First-principles data

1. selenium vacancy with an added hydrogen atom near the interface of amorphous Al2O3 on monolayer WSe2, 1.6 Å from interface 1, on the WSe2 monolayer side: HISS (remark: one site in one model; the passivant doesn't stay bonded at the defect; includes a wider rearrangement of the stack; the defect moves or rebonds away from this site; its depth differs with its charge; the same calculation in HSE06 missed its lab check) (+1/0) charge transition level above the VBM of monolayer WSe2 0.90 eV, (0/-1) charge transition level above the VBM of monolayer WSe2 1.34 eV